## PbHfSr₂O₆ (I4/m)
HSE06@PBE results
calculated electronic band gap: 4.3 eV

## AlNaOSe (Pmm2)
PBE+D3(BJ) results
calculated electronic band gap: 0.0 eV